Simulation summary

tetragonal S$_3$W [P4/mbm, no. 127]
functional: vdW-DF-C09
remark: doubtful: it includes the strain energy of another functional's geometry
energy relative to the P4/nmm structure: -68.09 meV/atom

hexagonal FeSe [P6$_3$/mmc, no. 194]
functional: r2SCAN+rVV10
remark: doubtful: it includes the strain energy of another functional's geometry
energy relative to the P4/nmm structure: -66.01 meV/atom